Computed values

Crystal; Symmetry; System; Theory; Remark; Result
Si2N2O; #36; phosphorus replacing silicon paired with the hydrogen interstitial; r2SCAN; -; "metastable (0/+) thermodynamic transition level above the valence band edge 1.20 eV; metastable acceptor ionization energy (−/0) 4.82 eV; metastable (2−/−) thermodynamic transition level above the valence band edge 4.26 eV"
H-type La2Si2O7; -; fluorine replacing oxygen, 2i site at (0.06, 0.98, 0.15), under the growth conditions most favorable for the defect; r2SCAN with HSE06 band edges; further charges may be stable; formation energy for EF in the middle of the band gap -0.17 eV
Sc6TeO12; #148; magnesium replacing scandium, at the defect's most favorable μ limit; r2SCAN with HSE06 band edges; further charges may be stable; "defect formation energy of the +1 charge state for EF at the valence band edge 0.80 eV; defect formation energy of the 0 charge state for EF at the valence band edge 1.77 eV; defect formation energy of the -1 charge state for EF at the valence band edge 2.95 eV"
TmFe2Si2; I4/mmm; (001) surface, ending in half a plane of Tm over Si; r2SCAN; -; Δz of surface Tm (positive away from the slab center) -0.29 Å
CuBaSeF; #129; bromine replacing selenium; r2SCAN with HSE06 band edges; -; "no-phonon line energy for hole trapping by the defect in charge state -1 1.57 eV; relaxation energy E_rel (hole capture, initial charge -1) 0.56 eV; average phonon energy for hole capture in charge state -1 17 meV; HR factor S, lower limit (h⁺ capture, charge state -1) 33.0; classical hole capture barrier (q = -1) 0.46 eV; photoluminescence peak energy for radiative recombination of a valence-band hole with the defect in charge state -1 1.02 eV"
Cr2Ag2GeS6; #12; (010) slab, outermost layer half a plane of GeS2, subsurface AgCr; r2SCAN; -; specific surface energy 0.58 J/m²
Bi2Si3O9; #176; (10-10) slab, outermost layer 2 O, subsurface Bi2O2, Si, O, Si, O and 2 O; r2SCAN; -; Δz of surface O (positive away from the slab center) -0.05 Å
SnMnGeO6; #102; (101) slab, outermost layer O, subsurface MnO, from the bulk band edges; HSE06; -; EA 6.23 eV
tau-Co23B6; -; dilute Cu dopant; r2SCAN; "it replaces Co; with a chemical potential of 0.0 eV for the replaced atom"; ΔH_sol (elemental solute reference) 0.07 eV
Sr2AlNbO6; Fm-3m; Si on Al's site; r2SCAN with HSE06 band edges; further charges may be stable; "no-phonon line energy for hole trapping by the defect in charge state 0 3.94 eV; relaxation energy E_rel (hole capture, initial charge 0) 0.82 eV; average phonon energy for hole capture in charge state 0 85 meV; HR factor S, lower limit (h⁺ capture, charge state 0) 9.6; classical hole capture barrier (q = 0) 2.97 eV; photoluminescence peak energy for radiative recombination of a valence-band hole with the defect in charge state 0 3.12 eV"
Sc2Ba3O5S; #123; (113) slab, outermost layer half a plane of Sc2S, subsurface 2 O, from the bulk band edges; r2SCAN; -; ionisation energy 3.02 eV
ZnBaO2; #63; (010) slab, outermost layer O, subsurface Ba, from the bulk band edges; r2SCAN; -; ionisation energy 4.92 eV
PdCr3N; #115; (001) slab, outermost layer Cr, subsurface N; r2SCAN; -; work function φ 4.20 eV
In2SrSe4; #70; tin replacing indium, Wyckoff position 32h (0.12, 0.25, 0.49); HSE06; -; "(0/+) thermodynamic transition level above the valence band edge 1.94 eV; donor ionization energy (0/+) 0.61 eV; acceptor ionization energy (−/0) 2.06 eV; (−/0) thermodynamic transition level below the conduction band edge 0.49 eV"
AgInTeSe; Cc; (11-1) surface, ending in Te over In, Te and In, from the bulk band edges; HSE06; -; ionisation energy 5.58 eV
orthorhombic antiperovskite Ca3GeO; #62; (001) slab, outermost layer 2 Ca, subsurface Ca; r2SCAN; The ionisation energy lies outside the usual range, so it may be wrong; specific surface energy 0.85 J/m²
Ga2Zr; #65; (010) slab, outermost layer Ga, subsurface Zr; r2SCAN; -; direction-averaged surface stress (tensile positive) 2.0 N/m
delta′-SrSiO3; -; (100) slab, outermost layer O, subsurface O and Si; r2SCAN; -; Δz of surface O (positive away from the slab center) -0.22 Å
Ta5Si2.25Ge0.75; #140; random solid solution; r2SCAN; -; "mean nearest-neighbour Ta–Si distance 2.67 Å; mean nearest-neighbour Ta–Ge distance 2.70 Å; mean separation between nearest-neighbor silicon atoms 2.41 Å; mean nearest-neighbour Si–Ge distance 2.45 Å"
4H-SiC; P63mc; P on Si's site next to S on C's site; HSE06; -; "(2+/3+) thermodynamic transition level above the valence band edge 1.34 eV; (2+/3+) thermodynamic transition level below the conduction band edge 1.80 eV; (+/2+) thermodynamic transition level above the valence band edge 1.38 eV; (+/2+) thermodynamic transition level below the conduction band edge 1.76 eV"
VAlO4; #82; magnesium replacing aluminum, at the defect's most favorable μ limit; r2SCAN with HSE06 band edges; further charges may be stable; "defect formation energy of the 0 charge state for EF at the valence band edge 2.21 eV; defect formation energy of the -1 charge state for EF at the valence band edge 3.97 eV"
majindeite (Mo3Mg2O8); -; molybdenum-on-magnesium antisite defect, 2b position, fractional coordinates 1/3, 2/3, 0.39; r2SCAN with HSE06 band edges; further charges may be stable; emission linewidth at 300 K for electron capture by the +2 charge state 0.36 eV
Ho3LaS6; #11; -; r2SCAN; -; formation energy per atom -2.46 eV per atom
Rh2EuP2; #139; (001) slab, outermost layer half a plane of Eu, subsurface P; r2SCAN; -; site-projected magnetic moment of the outermost Eu atoms 6.85 μB
fergusonite LuNbO4; C2/c; Ni on Nb's site; HSE06; further charges may be stable; "(+/2+) thermodynamic transition level above the valence band edge 1.31 eV; (+/2+) thermodynamic transition level below the conduction band edge 3.92 eV; (2−/+) thermodynamic transition level above the valence band edge 1.41 eV; (2−/+) thermodynamic transition level below the conduction band edge 3.82 eV; (3−/2−) thermodynamic transition level above the valence band edge 2.85 eV; (3−/2−) thermodynamic transition level below the conduction band edge 2.38 eV"
Ga2CaO4; #33; lanthanum replacing calcium, on the 4a site, fractional coordinates 0.11, 0.0, 0; r2SCAN with HSE06 band edges; -; "(0/+) thermodynamic transition level above the valence band edge 4.83 eV; donor ionization energy (0/+) 0.04 eV"
In4Ba; #139; dilute Cu dopant; r2SCAN; it replaces In; "solution energy E_sol at solute saturation 0.07 eV; volume change -20.1 Å³ per solute atom"
Gd2B4O9; P-1; (10-1) surface, ending in BO over O; r2SCAN; -; specific surface energy 0.83 J/m²
CdBeGe2P4; #82; (100) slab, outermost layer half a plane of P, subsurface P; r2SCAN; -; direction-averaged surface stress (tensile positive) 1.3 N/m
thortveitite-type Mg2P2O7; -; (11-1) slab, outermost layer half a plane of O, subsurface half a plane of O and P, from the bulk band edges; r2SCAN; -; EA 2.92 eV
Bi3(TeO6)(BO3); P63; (10-10) surface, ending in 2 O over O, from the bulk band edges; HSE06; -; ionisation energy 7.40 eV
ZrHfO4; #7; aluminum replacing hafnium paired with magnesium replacing hafnium, long-range-ordered alloy; PBE0; -; association energy for (Al_Hf–Mg_Hf) (q = -3) from Al_Hf (q = -1) + Mg_Hf (q = -2) (energy cost of separating the pair) -0.07 eV